[HSE06+D3(BJ)] 3R-WS2 [R3m], +2.4% uniaxial strain along [1-100]: calculated smallest valence-to-conduction band gap at the same k-point = 2.205 eV; vs experiment: unstrained WS2 (3R, R3m): smallest direct gap 2.06 eV (77 K, A exciton transition energy, exciton binding not added)
[HSEsol] Bi1 F1 Te1 [P63mc]: calculated smallest valence-to-conduction band gap at the same k-point = 1.908 eV
[DD-RSH-CAM] Cs1 F1 H1 [C2/m]: calculated smallest valence-to-conduction band gap at the same k-point = 11.20 eV
[HSE12s] I4 K2 Na1 Rb1 [P2/m]: calculated smallest valence-to-conduction band gap at the same k-point = 4.655 eV